formula & symmetry & system & theory & remark & result \\
\hline
IrCuIn2 & Pmmm & - & BLYP & - & mean density of states in a window of roughly ±0.2 eV centred on E$_{F}$ 0.359 states/eV per atom; average v$_{F}$ 6.593 10⁵ m/s \\
NbPt$_{3}$ & Pm$\bar{3}$m, no. 221 & - & PBEsol+SOC & - & mean density of states in a window of roughly ±0.2 eV centred on E$_{F}$ 1.343 states/eV per atom; average v$_{F}$ 2.170 10⁵ m/s \\
Zr$_{2}$VIn$_{3}$ & R$\bar{3}$m, no. 166 & - & PBEsol & - & mean density of states in a window of roughly ±0.2 eV centred on E$_{F}$ 0.806 states/eV per atom; spin polarisation in the vicinity of the Fermi level -3.03 %; modulus of rigidity (Hill average) 67.68 GPa; E$_{VRH}$ 169.0 GPa; elastic stiffness coefficient c$_{11}$ 191.3 GPa; elastic stiffness coefficient c$_{12}$ 68.34 GPa \\
Ir$_{7}$Ga & Fm$\bar{3}$m, no. 225 & - & HSE12 & - & mean density of states in a window of roughly ±0.2 eV centred on E$_{F}$ 0.446 states/eV per atom \\
Ti$_{2}$BTe & R$\bar{3}$m, no. 166 & same cell size and shape as Hf$_{2}$BTe & LDA (VWN) & - & mean density of states in a window of roughly ±0.2 eV centred on E$_{F}$ 0.790 states/eV per atom; average v$_{F}$ 2.762 10⁵ m/s \\
HfAgPtZn & I$\bar{4}$m2, no. 119 & same cell size and shape as HfRhPtZn & HISS+SOC & - & mean density of states in a window of roughly ±0.2 eV centred on E$_{F}$ 0.340 states/eV per atom; average v$_{F}$ 5.524 10⁵ m/s \\
ZrMnAu$_{4}$ & C2/m, no. 12 & - & optPBE-vdW & - & mean density of states in a window of roughly ±0.2 eV centred on E$_{F}$ 0.434 states/eV per atom; spin polarisation in the vicinity of the Fermi level 15.84 %; largest local magnetic moment (spin contribution) 3.990 μ_B \\
CuIr3 & Cmmm & - & TASK & - & mean density of states in a window of roughly ±0.2 eV centred on E$_{F}$ 1.350 states/eV per atom; average v$_{F}$ 3.623 10⁵ m/s \\
PdGe & P2$_{1}$3, no. 198 & - & PBEsol & - & mean density of states in a window of roughly ±0.2 eV centred on E$_{F}$ 0.328 states/eV per atom \\
Hf$_{2}$TiSb & P4/mmm, no. 123 & - & rVV10 & - & mean density of states in a window of roughly ±0.2 eV centred on E$_{F}$ 1.386 states/eV per atom; average v$_{F}$ 2.135 10⁵ m/s; largest local magnetic moment (spin contribution) 0.002 μ_B \\
SrRhZnAl2 & I4mm & - & HSEsol & - & mean density of states in a window of roughly ±0.2 eV centred on E$_{F}$ 0.467 states/eV per atom \\
Li2VI3F & Immm & - & PBEsol+SOC & - & mean density of states in a window of roughly ±0.2 eV centred on E$_{F}$ 0.373 states/eV per atom; largest local magnetic moment (spin contribution) 2.605 μ_B; maximum absolute site-resolved orbital moment m$_{orb}$ 0.028 μ_B \\
Sc$_{2}$HfTe$_{4}$ & Cmmm, no. 65 & - & PBEsol & - & mean density of states in a window of roughly ±0.2 eV centred on E$_{F}$ 0.569 states/eV per atom; modulus of rigidity (Hill average) 34.11 GPa; E$_{VRH}$ 84.46 GPa; VRH Poisson's ratio 0.238; aggregate compressional wave velocity V$_{P}$ 3.785 km s⁻¹; transverse sound velocity v$_{t}$ of the polycrystalline aggregate 2.220 km s⁻¹ \\
Ag2ZnPbTe4 & I-42m & - & HSE06 & - & mean density of states in a window of roughly ±0.2 eV centred on E$_{F}$ 0.086 states/eV per atom \\
PtAuIn & Imma, no. 74 & - & BLYP & - & mean density of states in a window of roughly ±0.2 eV centred on E$_{F}$ 0.141 states/eV per atom \\
Cu$_{3}$In & Pm$\bar{3}$m, no. 221 & same cell size and shape as Ag$_{3}$In & r2SCAN+SOC & - & mean density of states in a window of roughly ±0.2 eV centred on E$_{F}$ 0.346 states/eV per atom; average v$_{F}$ 10.60 10⁵ m/s \\
Zr3SSeTe4 & P3m1 & +2% biaxial strain in the (0001) plane & rVV10 & - & mean density of states in a window of roughly ±0.2 eV centred on E$_{F}$ 0.201 states/eV per atom; elastic strain energy 5.897 meV atom⁻¹; average in-plane normal stress (+ tensile, − compressive) 1.577 GPa \\
CaZn$_{2}$Ag$_{2}$ & I4/mmm, no. 139 & - & optB88-vdW & - & mean density of states in a window of roughly ±0.2 eV centred on E$_{F}$ 0.433 states/eV per atom \\
V$_{5}$WC$_{3}$ & P3m1, no. 156 & - & rMS-RPBEl & - & mean density of states in a window of roughly ±0.2 eV centred on E$_{F}$ 0.523 states/eV per atom \\
AlB3P2Sb2 & Cmm2 & - & r2SCAN-L & - & mean density of states in a window of roughly ±0.2 eV centred on E$_{F}$ 0.017 states/eV per atom \\
Cr$_{3}$FeAl$_{4}$ & P4/mmm, no. 123 & - & LDA (VWN) & not the ground state & mean density of states in a window of roughly ±0.2 eV centred on E$_{F}$ 0.919 states/eV per atom; spin polarisation in the vicinity of the Fermi level -13.34 %; largest local magnetic moment (spin contribution) 2.385 μ_B \\
Rh$_{2}$PtCuAl$_{4}$ & C222, no. 21 & - & rVV10 & - & mean density of states in a window of roughly ±0.2 eV centred on E$_{F}$ 0.313 states/eV per atom \\
NbCoSi & P$\bar{6}$2m, no. 189 & - & PBEsol & doubtful: the average over energy may be far from the value at the Fermi level itself, and can even change the other way & mean density of states in a window of roughly ±0.2 eV centred on E$_{F}$ 0.863 states/eV per atom \\
SnPb3C2Ge2 & Pmm2 & - & SOGGA & - & mean density of states in a window of roughly ±0.2 eV centred on E$_{F}$ 0.275 states/eV per atom \\
Ca$_{3}$Ir$_{2}$Au & P4/mmm, no. 123 & - & HSE06 & doubtful & mean density of states in a window of roughly ±0.2 eV centred on E$_{F}$ 0.234 states/eV per atom \\
Hf$_{2}$InS & R3m, no. 160 & same cell size and shape as Ti$_{2}$InS & r2SCAN & - & mean density of states in a window of roughly ±0.2 eV centred on E$_{F}$ 0.395 states/eV per atom; average v$_{F}$ 5.055 10⁵ m/s; unscreened plasma energy averaged over polarisation directions 4.077 eV; intraband plasma frequency ω$_{p}$ (E ∥ ab) 4.706 eV; free-carrier plasma energy in the c direction 2.364 eV; product of resistivity and electron mean free path, averaged over directions 16.11 10⁻¹⁶ Ω m² \\
LuNbSi & P4/nmm & - & r2SCAN & - & mean density of states in a window of roughly ±0.2 eV centred on E$_{F}$ 0.897 states/eV per atom; elastic stiffness coefficient c$_{11}$ 121.6 GPa; elastic stiffness coefficient c$_{12}$ 150.2 GPa; elastic stiffness coefficient c$_{13}$ 72.27 GPa; elastic stiffness coefficient c$_{33}$ 225.4 GPa; elastic stiffness coefficient c$_{44}$ 71.70 GPa \\
Sr$_{2}$SnPbSi & Pm, no. 6 & - & r2SCAN+SOC & - & mean density of states in a window of roughly ±0.2 eV centred on E$_{F}$ 0.346 states/eV per atom \\
YAgO & P4/nmm, no. 129 & - & MS2 & - & mean density of states in a window of roughly ±0.2 eV centred on E$_{F}$ 0.144 states/eV per atom \\
Ba2V2Se2OF2 & I4/mmm & - & LDA & not the ground state; doubtful: it relaxed to a cell whose proportions differ from the given one's by over 8% & mean density of states in a window of roughly ±0.2 eV centred on E$_{F}$ 0.587 states/eV per atom; largest local magnetic moment (spin contribution) 0.000 μ_B \\
P & P2/m, no. 10 & under uniaxial strain of +1% in the [010] direction & LDA & - & mean density of states in a window of roughly ±0.2 eV centred on E$_{F}$ 0.042 states/eV per atom \\
Hf$_{2}$SSe$_{2}$Te & P3m1, no. 156 & under uniaxial strain of +1.5% in the [11$\bar{2}$0] direction & HSE06+D3(BJ) & - & mean density of states in a window of roughly ±0.2 eV centred on E$_{F}$ 0.124 states/eV per atom; elastic strain energy 1.873 meV atom⁻¹; σ$_{uniaxial}$ (tensile > 0) 1.597 GPa \\